Computed values

| Crystal | Space group | Case | Theory | Remark | Relative change in the (100) interplanar spacing [%] |
|---|---|---|---|---|---|
| Fe3C | Pnma | +0.75% biaxial strain in the (100) plane | GGA-PBEsol | doubtful | -0.604 |
| ordered Mg0.5Zn0.5H2O2 | No. 10 | +1.2% isotropic strain within the (100) plane | PBE+D3(BJ) | - | -0.615 |